DFT results

amorphous Al2O3 surface bearing 7.2 OH groups per nm², reaction RuCpEt(CO)2 → Ru(C5H5)Et(CO)* + CO (RuCpEt(CO)2 = dicarbonyl(cyclopentadienyl)(ethyl)ruthenium), 1.11 nm² cell / r2SCAN+rVV10 (remark: one patch of a glass that a learned potential made; the slab has a lower form) / Ru–O separation at the saddle point for the bond that forms 2.71 Å / Ru–C separation at the saddle point for the bond that breaks 2.62 Å / lower limit of the transition-state imaginary frequency 131 cm⁻¹
pristine Ru(0001), reaction Ru(acac)2(CO)2 → Ru(acac)(CO)2* + acac* (Ru(acac)2(CO)2 = bis(acetylacetonato)dicarbonylruthenium), 1.57 nm² cell / r2SCAN+rVV10 (remark: crowded by its periodic images) / Ru-O interatomic distance at the TS geometry (shorter of two bonds broken in the reaction) 2.47 Å / longer of the two scissile Ru–O bond lengths in the TS geometry 5.21 Å / lower limit of the transition-state imaginary frequency 68 cm⁻¹